DFT results

α-cristobalite SiO$_2$(101) at a single-silanol coverage of 4.9 groups/nm², etch step (*O)3SiF + HF(g) + H2O(g) → (*O)2SiF2 + *OH + H2O(g) (HF breaking the Si-O back bond, with H2O as the proton's relay; biaxially strained by +2%), 1.70 nm² cell by RPBE//r2SCAN+rVV10 (remark: not checked against measurements; a better way to the gas may need less) → desorption energy E$_{des}$ of the volatile product 0.36 eV